Computed values

Calculations on Mn$_4$Fe$_4$PdPtNi$_2$ [Cm] with DFT (PBEsol) (remark: doubtful) yield an average volume per atom of 11.5 Å3/atom.